Calculations on KNbO3/LaxY1−xScO3 (x = 0.5), strained to SrTiO3 (001) with a dielectric-dependent hybrid + spin-orbit coupling (remark: this method failed a lab check: barrier for electrons) yield a CBO (La0.5Y0.5ScO3 relative to KNbO3) of 3.456 eV.
Calculations on SrSnxTi1−xO3 (x = 0.5)/AgTaO3, strained to PrScO3 (001) with a dielectric-dependent hybrid + spin-orbit coupling (remark: this method failed a lab check: barrier for electrons) yield a CBO (AgTaO3 relative to SrSn0.5Ti0.5O3) of -0.928 eV.
Calculations on InAs0.0625P0.9375/In0.75Ga0.25As on In0.75Ga0.25As(001) with HSE06 + spin-orbit coupling yield a CBO (In0.75Ga0.25As relative to InAs0.0625P0.9375) of -0.413 eV, a VBO (InAs0.0625P0.9375 relative to In0.75Ga0.25As) of -0.330 eV, a computed energy gap of InAs0.0625P0.9375 of 1.166 eV and a computed energy gap of In0.75Ga0.25As of 0.423 eV.
With HSE06 + spin-orbit coupling, we obtain for Si1−xGex (x = 0.75)/Si, strained to Si0.5Ge0.5 (001) a CBO (Si relative to Si0.25Ge0.75) of -0.582 eV, a VBO (Si0.25Ge0.75 relative to Si) of 0.527 eV, a computed energy gap of Si0.25Ge0.75 of 0.848 eV and a computed energy gap of Si of 0.793 eV.